First-principles data

Within TASK, silver gold indium telluride (AgAuIn2Te4) (space group I-42m, No. 121) (remark: doubtful: the gap is so narrow that the bands may be inverted) is found to have a mean electron effective mass of 0.04 electron masses.
Within r2SCAN+D3(BJ), W3MoSe4Te4 (space group Cm) (+2% uniaxial strain along [100]) (remark: doubtful) is found to have a mean electron effective mass of 0.53 electron masses.
Within r²SCAN, monoclinic CdSiO3 (+2% strain applied along the [010] axis) is found to have a mean electron effective mass of 0.39 electron masses.
Within GGA-PBEsol, BeMg2SeTe2 (space group Imm2, No. 44) is found to have a mean electron effective mass of 0.41 electron masses.